First-principles data

| crystal | symmetry | functional | formation energy [eV per atom] |
|---|---|---|---|
| Sc4AlInN6 | Cmmm, #65 | PET-OMat-S+D3(BJ) (machine-learned potential) | -1.5 |